## amorphous InGaZnO4 with a low mass density of 5.53 g cm⁻³, O atom (bonded to 2 In and 1 Ga; 3.76 Å from the defect) at interstitial H (charge +1; as a hydroxyl; nearest metals Ga at 2.3 Å, Ga at 2.3 Å, Zn at 2.5 Å, In at 2.9 Å and In at 3.0 Å)
HSE06 on r2SCAN geometries results
remark: such values missed their lab check; a learned potential made the glass; includes a lasting rearrangement of the glass
¹⁷O C_Q: 5.76 MHz